The reaction Ru(EtCp)2 → C14H17Ru* + H* (by C-H scission, on the surface's metal atoms; Ru(EtCp)2 = bis(ethylcyclopentadienyl)ruthenium) at a full inhibitor layer of butanoic acid (bound by nPrCOOH → C4H7O2* + ½ H2; 5.6 per nm²) on bare TiN(100) surface (in-plane cell area 1.78 nm²) was studied in optB88-vdW//r2SCAN+rVV10 (remark: not checked against measurements; from a constrained structure, not a true saddle), where its ΔE‡ relative to the separated reactants equals 3.99 eV, its E_TS − E_IS, with the adsorbed state as initial state (IS) equals 4.78 eV and its change in transition-state energy due to the inhibitor (inhibited − uninhibited, most favorable site on each) equals 3.78 eV. Within HSE06-D3(BJ)//r2SCAN+rVV10, MoCl5 adsorbed on a full inhibitor layer of aniline (bound by aniline + OH* → C6H6N* + H2O; 3.3 per nm²), less one molecule per cell, on hydroxylated hexagonal La2O3(0001), with 10.0 OH per nm² (1.20 nm² cell) (remark: not checked against measurements; the adsorbed precursor is ionized, so this holds only at about one per cell; the slab has a lower form; the surface has many forms, and lower ones may exist) is found to have an E_ads of the molecule (negative = bound) of -1.84 eV. The reaction C6H6N* + H2O → aniline + OH* at a full inhibitor layer of aniline (bound by aniline + OH* → C6H6N* + H2O; 4.2 per nm²) on amorphous HfO2 surface bearing 6.7 OH groups per nm² (in-plane cell area 1.19 nm²) was studied in r2SCAN+rVV10 (remark: this method missed its lab check on layers' densities and losses; a higher saddle may lie on the way; one patch of a glass that a learned potential made), where its E_TS − E_IS, with the adsorbed state as initial state (IS) equals 0.67 eV and its ΔE‡ relative to the separated reactants equals -0.38 eV. Within rev-vdW-DF2//r2SCAN+rVV10, the reaction Mo(NMe2)3* + H2 → MoH(NMe2)2* + HNMe2 on AlN(0001), with NH2 on three in four of the top Al atoms and NH3 on the rest, carrying the product of N-H* + Mo(NMe2)4 → N-Mo(NMe2)3* + HNMe2 (in-plane cell area 1.00 nm²) (remark: not checked against measurements; its electronic state is in doubt; the polar slab has an unscreened field; the precursor's own reaction is doubtful; the reference surface relaxed to a lower form) is found to have an E_TS − E_IS, with the adsorbed state as initial state (IS) of 1.22 eV, a ΔE‡ relative to the separated reactants of 1.12 eV and a ΔE, separated reactants → separated products of 0.09 eV. The reaction O-[C6H11]* + Ru(EtCp)2 → O-Ru(EtCp)* + [C6H11]EtCp (Ru(EtCp)2 = bis(ethylcyclopentadienyl)ruthenium) at a full inhibitor layer of 3-hexyne (bound by hexyne + H* → C6H11*; 2.8 per nm²), less one molecule per cell, on Cu2O(100) with 5.6 bridging OH per nm² (a model of copper's native oxide) (1.43 nm² cell, gas at 10 Pa) was studied in transition-state theory on r2SCAN+rVV10 (remark: not checked against measurements; from a constrained structure, not a true saddle; with estimated vibrations), where its log10 of the net turnover frequency in s⁻¹ at 150 °C, neglecting competing reactions equals -34.4, its log10 of the net turnover frequency in s⁻¹ at 250 °C, neglecting competing reactions equals -28.0 and its log10 of the net turnover frequency in s⁻¹ at 350 °C, neglecting competing reactions equals -23.6. Within transition-state theory on r2SCAN+rVV10, tricarbonyl(trimethylenemethane)ruthenium adsorbed on (101)-oriented α-cristobalite SiO2 capped with 4.9 OCH3 per nm² of surface (in-plane cell area 1.63 nm²) (remark: not checked against measurements) is found to have an activation energy for molecular desorption from the Arrhenius equation at 250 °C of 0.41 eV, a base-10 logarithm of the Arrhenius A factor for non-dissociative desorption in s⁻¹ at 250 °C of 16.9, a log10 of the rate coefficient for molecular desorption in s⁻¹ at 150 °C of 11.9 and a log10 of the rate coefficient for molecular desorption in s⁻¹ at 250 °C of 12.9. A full inhibitor layer of (dimethylamino)trimethylsilane (bound by SiMe3(NMe2) → SiC5H14N* + ½ H2) on clean Ir(111) (A = 1.59 nm², θ = 1.9 molecules nm⁻²) was studied in rev-vdW-DF2//r2SCAN+rVV10 (remark: r2SCAN+rVV10 missed its lab check on layers' densities and losses), where its reaction energy per molecule, averaged over the layer equals -0.90 eV. The reaction SiMe3(NMe2) → C5H14NSi* + H* (by C-H scission, on the surface's metal atoms; SiMe3(NMe2) = (dimethylamino)trimethylsilane) on bare β-Mo2N(001) (in-plane cell area 1.44 nm², pressure of the gas 10 Pa) was studied in transition-state theory on optB88-vdW//r2SCAN+rVV10 (remark: r2SCAN+rVV10 missed its lab check on sticking probabilities; assumes that the H is carried off; its electronic state is in doubt; r2SCAN+rVV10's magnetism here may be an artefact; the slab has a lower form), where its log10 of the net turnover frequency in s⁻¹ at 150 °C, neglecting competing reactions equals 4.4, its log10 of the net turnover frequency in s⁻¹ at 250 °C, neglecting competing reactions equals 4.3, its log10 of the net turnover frequency in s⁻¹ at 350 °C, neglecting competing reactions equals 3.9 and its log10 of the net turnover frequency in s⁻¹ at 450 °C, neglecting competing reactions equals 3.1. (cyclopentadienyl)indium adsorbed on a full inhibitor layer of (dimethylamino)trimethylsilane (bound by SiMe3(NMe2) + H* → SiC3H9* + C2H7N; 2.7 per nm²), less one molecule per cell, on amorphous Al2O3 with 7.2 OH per nm² (1.11 nm² cell) was studied in transition-state theory on r2SCAN+rVV10 (remark: not checked against measurements; one patch of a glass that a learned potential made; the slab has a lower form; with estimated vibrations), where its activation energy for molecular desorption from the Arrhenius equation at 250 °C equals 0.76 eV, its base-10 logarithm of the Arrhenius A factor for non-dissociative desorption in s⁻¹ at 250 °C equals 16.1, its log10 of the rate coefficient for molecular desorption in s⁻¹ at 150 °C equals 7.1, its log10 of the rate coefficient for molecular desorption in s⁻¹ at 250 °C equals 8.8 and its log10 of the rate coefficient for molecular desorption in s⁻¹ at 350 °C equals 10.0. The reaction RuCp2 → Ru(C5H5)* + C5H5* (RuCp2 = bis(cyclopentadienyl)ruthenium) on W(110) with a (2×1) overlayer of 0.5 ML O in threefold hollow sites (in-plane cell area 1.13 nm², pressure of the gas 10 Pa) was studied in transition-state theory on rev-vdW-DF2//r2SCAN+rVV10 (remark: this method missed its lab check on sticking probabilities; a lower path may exist; the product can fall back, so it assumes a further step that takes 1 s; the saddle may be that of another motion; with estimated vibrations), where its log10 of the net turnover frequency in s⁻¹ at 150 °C, neglecting competing reactions equals -11.9, its log10 of the net turnover frequency in s⁻¹ at 250 °C, neglecting competing reactions equals -10.5, its log10 of the net turnover frequency in s⁻¹ at 350 °C, neglecting competing reactions equals -10.8 and its log10 of the net turnover frequency in s⁻¹ at 450 °C, neglecting competing reactions equals -11.1. Within transition-state theory on r2SCAN+rVV10, the reaction [C4H9S]* + Ru(EtCp)2 → EtCp* + [C4H9S]Ru(EtCp) (Ru(EtCp)2 = bis(ethylcyclopentadienyl)ruthenium) at a full inhibitor layer of butanethiol (bound by BuSH + OH* → C4H9S* + H2O; 3.8 per nm²) on disordered RuO2 layer on Ru(0001), with 3.8 OH per nm² (a model of ruthenium's native oxide) (1.57 nm² cell, gas at 10 Pa) (remark: not checked against measurements; no saddle was found; one patch of a glass that a learned potential made; the products lie above the transition state; with estimated vibrations) is found to have a log10 of the probability of reaction per gas-surface collision at 250 °C of -32.2. (tert-butyl)phosphine adsorbed on H-terminated Ge(100)-(2×1), one H per surface dimer atom (in-plane cell area 1.28 nm², pressure of the gas 10 Pa) was studied in transition-state theory on HSE06-D3(BJ)//r2SCAN+rVV10 (remark: not checked against measurements), where its log10 of the equilibrium fractional coverage by the intact molecule at 250 °C, ignoring reactions equals -8.3. Within optB88-vdW//r2SCAN+rVV10, the reaction [C6H6N]* + SiH3(NSi2H6) → NSi2H6* + [C6H6N]SiH3 at a full inhibitor layer of aniline (bound by aniline → C6H6N* + ½ H2; 5.4 per nm²), less one molecule per cell, on clean Cu(111) (in-plane cell area 1.48 nm²) (remark: not checked against measurements; a higher saddle may lie on the way; the top may be a constrained point on the way into the layer) is found to have a ΔE‡ relative to the separated reactants of 2.16 eV. Within transition-state theory on ωB97M-V//r2SCAN+rVV10, the reaction N-H* + Hf(NEtMe)4 → N-Hf(NEtMe)3* + HNEtMe (Hf(NEtMe)4 = tetrakis(ethylmethylamido)hafnium) on amorphous Si3N4 with 4.3 F and 4.3 NH per nm² (1.16 nm² cell, gas at 10 Pa) (remark: r2SCAN+rVV10 missed its lab check on sticking probabilities; crowded by its periodic images; its edge-sharing tetrahedra may be unusually reactive; one patch of a glass that a learned potential made; the slab has a lower form; with estimated vibrations) is found to have an Arrhenius activation energy referenced to the adsorbed state at 250 °C of 0.71 eV, a lg(k/s⁻¹) for the reaction starting from the adsorbed state, 250 °C of 6.7, a log10 of the reverse rate constant in s⁻¹ at 250 °C of 2.2 and a log10 of the probability of reaction per gas-surface collision at 250 °C of -1.9. Within transition-state theory on r2SCAN+rVV10, the reaction Ge-H* + MoCl5 → Ge-MoCl4* + HCl on Si0.5Ge0.5(100) carrying OH on the Si and H on the Ge of each dimer, alternately on either side of the row (in-plane cell area 1.22 nm², pressure of the gas 10 Pa) (remark: this method missed its lab check on sticking probabilities; a higher saddle may lie on the way; an unconfirmed saddle; one random arrangement of the alloy; with estimated vibrations) is found to have a log10 of the attempt frequency for reaction from the adsorbed state in s⁻¹ at 250 °C of 13.3 and a lg(k/s⁻¹) for the reaction starting from the adsorbed state, 250 °C of 5.4. Tetrakis(ethylmethylamido)hafnium adsorbed on H-terminated 4H-SiC(0001) (one H per surface Si atom) (in-plane cell area 1.56 nm²) was studied in HSE06-D3(BJ)//r2SCAN+rVV10 (remark: not checked against measurements; on the hexagonally stacked one of this polytype's two terraces), where its E_ads of the molecule (negative = bound) equals -0.85 eV.